Simulation summary

[r²SCAN+rVV10] C6H7N3OS (P-1): Bader volume averaged over C sites = 9.0 Å3, Bader volume averaged over H sites = 4.1 Å3, Bader volume averaged over O sites = 15.9 Å3, Bader volume averaged over N sites = 12.6 Å3, Bader volume averaged over S sites = 29.7 Å3
[DFT (r2SCAN)] Ba₂InOsO₆ (Fm3̄m): Bader volume averaged over Ba sites = 21.6 Å3, Bader volume averaged over In sites = 10.8 Å3, Bader volume averaged over Os sites = 10.5 Å3, Bader volume averaged over O sites = 12.5 Å3
[r²SCAN+U] VPO₄ (P6₃mc): Bader volume averaged over V sites = 10.0 Å3, Bader volume averaged over P sites = 2.7 Å3, Bader volume averaged over O sites = 18.7 Å3
[DFT (r2SCAN)] SrPt₃Ag₂ (P6/mmm): Bader volume averaged over Sr sites = 17.9 Å3, Bader volume averaged over Pt sites = 21.7 Å3, Bader volume averaged over Ag sites = 17.1 Å3